Calculated properties

orthorhombic Ga$_4$Y$_3$Zn$_4$ (Immm) was studied in r²SCAN, where its absorption of a small sphere in water (400 to 700 nm) equals 17 μm²/μm³ and its absorption of a small sphere in water (700 to 1350 nm) equals 6.8 μm²/μm³.
Within r2SCAN+rVV10, rhombohedral As$_3$PtTe$_4$Y$_8$ (R$\bar{3}$m) is found to have a shear modulus of 42.6 GPa, a Young's modulus of 106 GPa, a Poisson ratio of 0.25, a density of 6.34 g/cm³, a hydrostatic bulk modulus of 70.7 GPa and a universal anisotropy index of 0.85.
orthorhombic RbBr·H$_2$O (Pmma) was studied in HSE, where its calculated least direct gap equals 5.58 eV, its calculated band gap with spin-orbit coupling equals 5.46 eV and its calculated least direct gap with spin-orbit coupling equals 5.46 eV.
Within r²SCAN, Y3Rh2Sn (P4/mmm) is found to have a resistivity times mean free path along worst axis of 19.9 ×10⁻¹⁶ Ω m².
Cu2MnSiTe4 (I-42m) was studied in r2SCAN+rVV10, where its electron density of states mass equals 1.4 m_e, its effective density of conduction states at 300 K equals 4.3e+19 per cm³, its distance to the next conduction band of its spin equals 0.45 eV, its hole mass equals 0.76 m_e, its hole density of states mass equals 1.5 m_e and its effective density of valence states at 300 K equals 4.4e+19 per cm³.
Within r2SCAN+rVV10, monoclinic NaRbS$_2$Zn (C2/c) is found to have an electron mass (at 10° from [10−1]) of 0.27 m_e and an electron mass (across that direction) of 0.30 m_e.
orthorhombic IrLa$_2$S$_5$ (Pbam) was studied in r²SCAN, where its states at the Fermi level equals 0.41 per eV per atom.
tetragonal Cu$_4$Sc$_3$Y (P4/mmm) was studied in r²SCAN, where its bulk modulus equals 89 GPa.